First-principles data

When Sc$_{6}$Au$_{5}$Ag (Cmmm, orthorhombic) is calculated with r2SCAN+SOC (remark: doubtful: it includes the strain energy of another functional's geometry), the formation energy is -0.82 eV atom⁻¹.